Q: What does HSE06 ΔSCF on r2SCAN+rVV10 geometries give for a surface O atom (bonded to 2 Zn, and to Hf of the adsorbate; accepting an H bond from O; 1.7 Å below the adsorbate-free surface's top heavy atom) beside the adsorbed product of the step O-H* + O-Hf(NMe2)3* → (O)2Hf(NMe2)2* + HNMe2 (earlier: Hf(NMe2)4 binds at O-H and loses NMe2 as HNMe2) on amorphous InGaZnO$_{4}$ surface at a coverage of 6.9 OH per nm² (adsorbate coverage of 0.86 per nm²) (remark: its lab check passed, but had no case like this; one small patch, and a learned potential made the glass; the surface is metastable, as it has a lower form; the product may have lower forms)?
A: The O 1s binding energy (referenced to the vacuum level of the adsorbate-free surface, calibrated to one measured line) is 534.34 eV and the E$_{B}$(O 1s) − E$_{B}$(substrate O 1s) is -0.20 eV.

Q: What does DD-PBE0 on HSE06 geometries give for Al substituting for Zr complexed with N substituting for O in monoclinic ZrO$_{2}$ [P2$_{1}$/c] (charge +1, spin 1/2, on the O site with 3 Zr at a mean 2.09 Å, about C1 symmetry, nucleus: Al with 4 O at 1.79 to 2.08 Å and 1 N at 1.93 Å, part of the defect, 1.93 Å from the atom with the most spin) (remark: this charge is never the stable one)?
A: The aluminum-27 nuclear quadrupole coupling eQV_zz/h is -7.11 MHz and the integrated spin magnetization in the atom's Voronoi volume is -0.002 electrons.